Calculated properties

the reaction MoH2(Cp)* → MoH(Cp)* + H* on Si-terminated tetragonal MoSi2(112) by optB88-vdW//rev-vdW-DF2 (remark: the same calculation in rev-vdW-DF2 missed its lab check) -> activation barrier from the adsorbed reactant 0.02 eV